Calculated properties

We ran r²SCAN on HSE06 geometries on a defect pair of substitutional W on the Hf site and substitutional C on the O site (WHf–CO) in monoclinic hafnium oxide (charge -1, spin 1/2, on the O site with 4 Hf at a mean 2.20 Å, about C1 symmetry, nucleus: Hf with 6 O at 2.06 to 2.24 Å and 1 C at 2.29 Å, 3.53 Å from the atom with the most spin) (remark: hardly checked against measurements for such a metal; the isotropic part lacks core polarization) and found that its ¹⁷⁷Hf Fermi contact hyperfine interaction is -8.30 MHz and its ¹⁷⁷Hf dipolar HFC A_dip (A∥ = A_iso + 2A_dip) is -0.86 MHz.
When a defect pair of substitutional F on the O site and substitutional Al on the Hf site (FO–AlHf) in ordered Hf0.5Zr0.5O2 (Pc) (polar orthorhombic phase, Hf and Zr in alternate (001) planes, charge +1, spin 1/2, on the O site with 2 Hf and 1 Zr at a mean 2.11 Å, about C1 symmetry, nucleus: Hf with 7 O at 2.01 to 2.46 Å, 2.46 Å from the atom with the most spin) is calculated with DFT-HSE06 (remark: a lower, rearranged state exists; the isotropic part lacks core polarization), the ¹⁷⁷Hf Fermi contact hyperfine interaction is -8.60 MHz and the ¹⁷⁷Hf dipolar HFC A_dip (A∥ = A_iso + 2A_dip) is -0.62 MHz.